DFT results

* In5SbAs4 (I4/mmm), at 1 GPa: r²SCAN lattice parameter a 4.064 Å, c-axis lattice parameter 28.75 Å, volumetric mass density 6.965 g/cm3, mean NN distance 2.814 Å, shortest Sb–neighbor distance in the first coordination shell 2.873 Å, longest Sb bond length in the first coordination shell 3.019 Å